[r2SCAN ΔSCF on r2SCAN+rVV10 geometries] clean Mo(110) surface, W atom (in Cl3OW; bonded to O and 3 Cl, and to 2 Mo of the surface) of reacted WOCl4 (split into Cl3OW (on Mo) and Cl (on Mo)), coverage = 0.89/nm2 (remark: its lab check passed, but had no case like this; its calibration, in a metal, may not carry over; other products may be lower; less sure for a transition metal in a compound): core-level W 4f7/2 binding energy (from the Fermi level, calibrated to one measured line) = 32.06 eV
[PBEsol ΔSCF on r2SCAN+rVV10 geometries] bare W(110), surface W atom (bonded to H and 10 W, and to Si of the adsorbate; 0.1 Å above the adsorbate-free surface's top heavy atom; one of 3 alike) beside reacted SiH2 (split into Si (on W) and 2 × H (on W)), coverage 0.88 per nm² (remark: its lab check passed, but had no case like this; other products may be lower): core-level W 4f7/2 binding energy (from the Fermi level, calibrated to one measured line) = 31.29 eV, core-level W 4f7/2 binding-energy shift (relative to the substrate's own line) = -0.10 eV